First-principles data

r²SCAN run on SnGeO4 in Cmmm, +3% biaxial strain in the (001) plane finished: longest center-to-vertex distance in the Ge coordination polyhedron = 1.941 Å, relative change in the (001) interplanar spacing = -1.804 %
HSE06 run on Y₂Ge₂O₇ (yttrium pyrogermanate) in C2/m, -1% biaxial strain in the (001) plane finished: longest center-to-vertex distance in the Ge coordination polyhedron = 1.748 Å, relative change in the (001) interplanar spacing = 1.124 %
HSE06 run on SnGeSi6 in Pmm2, at 2 GPa finished: longest center-to-vertex distance in the Ge coordination polyhedron = 2.397 Å, relative change in volume ΔV/V_0 = -2.206 %
r²SCAN run on Cu₂GeS₂Se in Imm2, -1% biaxial strain in the (001) plane finished: longest center-to-vertex distance in the Ge coordination polyhedron = 2.457 Å, relative change in the (001) interplanar spacing = 1.189 %
r²SCAN run on Si₄C₃Ge in Pmm2, -1% biaxial strain in the (001) plane (remark: doubtful: the k-mesh, or the interpolation on it, may be too coarse) finished: longest center-to-vertex distance in the Ge coordination polyhedron = 2.336 Å
HSE06 run on Cs₂GeP₂ in Ibam, -3.6% biaxial strain in the (100) plane finished: longest center-to-vertex distance in the Ge coordination polyhedron = 2.339 Å, relative change in the (100) interplanar spacing = 3.374 %
r²SCAN run on HfGeO₄ (hafnium germanate) in Cmmm, at 20 GPa finished: longest center-to-vertex distance in the Ge coordination polyhedron = 1.912 Å, relative change in volume ΔV/V_0 = -6.813 %
r²SCAN run on SrCaIr₄Ge₄ in Cmmm, +0.5% biaxial strain in the (001) plane finished: longest center-to-vertex distance in the Ge coordination polyhedron = 2.754 Å, relative change in the (001) interplanar spacing = -0.233 %
HSE06 run on Cs4SiGeS6 in Cm, at 8 GPa finished: longest center-to-vertex distance in the Ge coordination polyhedron = 2.264 Å, relative change in volume ΔV/V_0 = -24.90 %
HSE06 run on Zn₄Sn₃GeN₈ in P1 finished: longest center-to-vertex distance in the Ge coordination polyhedron = 1.884 Å
r²SCAN run on post-perovskite MgGeO3 in Cmcm, -1% biaxial strain in the (010) plane finished: longest center-to-vertex distance in the Ge coordination polyhedron = 1.902 Å, relative change in the (010) interplanar spacing = 0.426 %
r²SCAN run on SnGe₅ in Imm2 finished: longest center-to-vertex distance in the Ge coordination polyhedron = 2.647 Å